At the r2SCAN level, GeS in F$\bar{4}$3m shows an energy relative to the rocksalt structure of 310.0 meV/atom.
At the PBE level, alpha-GeTe in R3m shows an energy relative to the rocksalt structure of -18.92 meV/atom.